Computed values

DFT (PBEsol) run on rock-salt SnSe finished: elastic stiffness constant C11 = 146.4 GPa, highest phonon frequency at q = 0 for the cell used in the calculation = 90.21 1/cm
MACE-MPA-0 (machine-learned potential) run on WGeC₂ (space group R3m) finished: elastic stiffness constant C44 = 61.04 GPa, ν_VRH = 0.336, vL (polycrystal) = 5.439 km s⁻¹, transverse acoustic velocity vT in polycrystalline form = 2.702 km s⁻¹, Debye temperature from elastic constants = 389.7 K
AM05 run on cooperite (PtS), -3% (001) biaxial strain, out-of-plane dimension fixed finished: calculated VBM–CBM gap = 0.44 eV [observed: PtS (tetragonal, B17, P42/mmc): band gap 0.64 eV (polycrystal, thermal gap, p-type)]
WC run on antifluorite K₂Se (space group Fm3̄m), lattice fixed to that of K₂S finished: calculated Eg (direct) = 2.662 eV
MACE-MPA-0 (machine-learned potential) run on HfZrCN (space group P3m1) finished: lowest ω_opt(Γ) (< 0 if imaginary) = 152.3 1/cm
DFT (PBE) run on TiSiC₂ (space group P4̄m2) finished: directionally averaged hole effective mass (harmonic mean) = 1.214 m0
PET-OMAD-S (machine-learned potential) run on GaAl3N4 (space group P-4m2), +1% uniaxial strain along [001] finished: volume per atom = 10.8 Å^3/atom
DFT (PBEsol) run on antifluorite Na₂Se (remark: without LO-TO splitting) finished: ω_max(Γ) = 179 1/cm